- hexagonal La2O3 (P-3m1), C on O's site, charge -1, spin 1/2, on the O site with 6 La at a mean 2.73 Å, about D3d symmetry, nucleus: La with 6 O at 2.39 to 2.78 Å and 1 C at 2.73 Å, 2.73 Å from the atom with the most spin, mean of 6 alike: r2SCAN on HSE06 geometries (remark: the isotropic part lacks core polarization) A_iso(¹³⁹La) 48.7 MHz, anisotropic ¹³⁹La hyperfine coupling constant b (A∥ = a + 2b) 15.3 MHz